Calculated properties

pristine Cu2O(111), surface Cu atom (bonded to O, and to Cl of the adsorbate; 0.6 Å below the adsorbate-free surface's top heavy atom) beside intact adsorbed SiMe3Cl, surface coverage 0.81 nm⁻²
functional: r²SCAN+rVV10
remark: another termination may be more stable; the surface is metastable, as it has a lower form; includes a rearrangement of the slab; at best metastable, as a reacted form is lower
copper–oxygen bond length: 1.88 Å
Cu(surface)-Cl(adsorbate) bond distance: 2.21 Å